First-principles data

| crystal | symmetry | case | method | result | experiment |
|---|---|---|---|---|---|
| LaNi6Ge4 | P-6m2 | (20-21) surface, no spin | DFT-r2SCAN | γ_surf 1.27 J m⁻² | - |
| (11-20) Ba2NiSn6 surface | P-3m1, #164 | NSP calculation | DFT-r2SCAN | γ_surf 0.44 J m⁻² | - |
| GaAlAsP | Pmm2, #25 | - | r2SCAN+rVV10 | Wulff shape flatness 1.01 | - |
| LN-type zinc tin trioxide | - | H_i center | the study of a defect (r2SCAN, against HSE06's band edges) | defect formation energy for a midgap Fermi level, minimized over the allowed atomic chemical potentials -0.35 eV | - |
| (110) Pd2AgBi surface | Fm-3m, #225 | - | DFT-r2SCAN | DFT-r2SCAN OH adsorption energy 0.35 eV; DFT-r2SCAN OOH adsorption energy 3.81 eV; E_ads(OH) − E_ads(OOH) (r2SCAN) -3.463 eV | - |
| D022-Mn3Ge | I4/mmm, #139 | - | DFT-r2SCAN | G 43 GPa; tensile modulus 111 GPa | - |
| 2H-WS2 | P63/mmc | - | r2SCAN+D4 | density ρ 7.53 g/cm3; signed distance to the hull of all other phases (positive above) -921 meV per atom | density 7.73 g/cm³ |
| Co10AlB3 | Fm-3m | - | DFT-r2SCAN | incompressibility 225 GPa | - |
| BaPt5As | P4/mmm, #123 | - | DFT-r2SCAN | density ρ 15.20 g/cm3; signed distance to the hull of all other phases (positive above) 393 meV per atom; energy of cohesion 4.97 eV per atom; DOS at the Fermi level 0.24 per eV per atom | - |
| (010) olivine dimagnesium silicate surface | - | - | DFT-r2SCAN | γ_surf 1.20 J m⁻² | - |
| NiPd2Te2 | Ibam, #72 | - | r2SCAN+rVV10 | incompressibility 107 GPa | - |
| Sc5Si3 | P63/mcm, #193 | - | DFT-r2SCAN | degree of elongation of the equilibrium particle shape 1; Wulff shape flatness 1.237; surface area fraction of the dominant form on the equilibrium crystal shape 27 %; average surface energy γ_avg of the Wulff particle 1.56 J m⁻²; E_form (5 nm NP) -0.572 eV per atom; sphericity (Wulff construction) 0.97 | - |